compound, symmetry, functional, L* value, redness (a*), CIELAB b*, "CIE 1976 a,b chroma"
Ca2ZnGa3, "Cm, No. 8", DFT (r2SCAN), 80, -3, -3, 4
Y5Ni3, "P63/mcm, No. 193", DFT (r2SCAN), 78, 2, -3, 4
HfZr2Ni2Pd2P4, Pm, DFT (r2SCAN), 75, 1, 3, 3
Mg8Ag2In, "C2/m, No. 12", DFT (r2SCAN), 93, 0.00, 0.00, 0.00
Sc2MgAg2, "P4/mbm, No. 127", DFT (r2SCAN), 81, 0.00, 4, 4
Ba2PtGaN, "P21/m, No. 11", r²SCAN+rVV10, 66, -3, -6, 7
MgAl, "P4/mmm, No. 123", DFT (r2SCAN), 94, -1, -1, 1
SrCu2Ga2, I4/mmm, DFT (r2SCAN), 91, -2, 8, 9
ScMgRh2, "P4/mmm, No. 123", DFT (r2SCAN), 78, -1, 4, 4
Ta5MoMn4, "P4/mmm, No. 123", DFT (r2SCAN), 81, 0.00, 0.00, 0.00
dichromium carbide, "P-31m, No. 162", DFT (r2SCAN), 80, 0.00, 1, 1
NbMn4Pt, "F-43m, No. 216", DFT (r2SCAN), 82, 1, 4, 4